Computed values

1. the reaction NiCl* → Ni* + Cl* on Ni(111): harmonic transition-state theory on rev-vdW-DF2 (remark: this method missed its lab check on barriers) log10 k_fwd (s⁻¹) at 200 °C 9.9, log10 k_fwd (s⁻¹) at 300 °C 10.4, log10 k_fwd (s⁻¹) at 400 °C 10.7, common logarithm of the rate constant of the back reaction in s⁻¹ per site, at 300 °C and unit coverages 10.9
2. surface reaction between Zn(C2H5)2* and MoO2F2* giving Zn(C2H5)2F* and MoO2F* on molybdenum (110): harmonic transition-state theory on RPBE//rev-vdW-DF2 (remark: a lower path, on which other bonds change too, may exist; only an estimate, as no saddle converged) log10(k_f/s⁻¹) at 200 °C, per site at unit coverages 5.4, log10(k_f/s⁻¹) at 300 °C, per site at unit coverages 6.9, log10(k_f/s⁻¹) at 400 °C, per site at unit coverages 7.9
3. reaction Hf(HN(CH3)2)N* → HfN* + HN(CH3)2* on Hf/N-terminated HfN(100): harmonic transition-state theory on RPBE//rev-vdW-DF2 (remark: the program warned about an electronic state) log10 k_fwd (s⁻¹) at 200 °C 0.9, log10 k_fwd (s⁻¹) at 300 °C 2.9, log10 k_fwd (s⁻¹) at 400 °C 4.3, common logarithm of the rate constant of the back reaction in s⁻¹ per site, at 300 °C and unit coverages 7.6
4. reaction CN* → C* + N* on Si-terminated C54-TiSi2(111): harmonic transition-state theory on optB88-vdW//rev-vdW-DF2 (remark: the same calculation in rev-vdW-DF2 missed its lab check on barriers; the surface itself rearranges) log10 k_fwd (s⁻¹) at 200 °C 3.2, log10 k_fwd (s⁻¹) at 300 °C 5.0, log10 k_fwd (s⁻¹) at 400 °C 6.2, common logarithm of the rate constant of the back reaction in s⁻¹ per site, at 300 °C and unit coverages -6.6
5. reaction H2* + F* → HF* + H* on Si-terminated hexagonal MoSi2(10-11): harmonic transition-state theory on r²SCAN+rVV10//rev-vdW-DF2 (remark: the same calculation in rev-vdW-DF2 missed its lab check on barriers; DFT didn't follow the whole path) log10(k_f/s⁻¹) at 200 °C, per site at unit coverages -3.8, log10(k_f/s⁻¹) at 300 °C, per site at unit coverages -1.5, log10(k_f/s⁻¹) at 400 °C, per site at unit coverages 0.1, common logarithm of the rate constant of the back reaction in s⁻¹ per site, at 300 °C and unit coverages 5.9
6. splitting of surface-bound IrCl into adsorbed iridium and chlorine atoms on Ir(111): harmonic transition-state theory on RPBE//rev-vdW-DF2 log10 k_fwd (s⁻¹) at 200 °C -2.5, log10 k_fwd (s⁻¹) at 300 °C 0.1, log10 k_fwd (s⁻¹) at 400 °C 2.0, common logarithm of the rate constant of the back reaction in s⁻¹ per site, at 300 °C and unit coverages 11.5
7. cleavage of hydrogen from surface-bound AlH(CH3)2F, with Al(CH3)2F and H both staying adsorbed, on Al3Ta(110) terminated by aluminum: harmonic transition-state theory on optB88-vdW//rev-vdW-DF2 (remark: the same calculation in rev-vdW-DF2 missed its lab check on barriers; an earlier saddle may be higher; no saddle was found on the path) log10 k_fwd (s⁻¹) at 200 °C 8.1, log10 k_fwd (s⁻¹) at 300 °C 8.8, log10 k_fwd (s⁻¹) at 400 °C 9.3
8. splitting of surface-bound BOC(CH3)(CHC(CH3)(O)) into surface-bound acac and one B adatom on the (10-15) face of Ru, acac: acetylacetonate: harmonic transition-state theory on RPBE//rev-vdW-DF2 log10 k_fwd (s⁻¹) at 200 °C 4.4, log10 k_fwd (s⁻¹) at 300 °C 5.9, log10 k_fwd (s⁻¹) at 400 °C 7.0, common logarithm of the rate constant of the back reaction in s⁻¹ per site, at 300 °C and unit coverages 5.5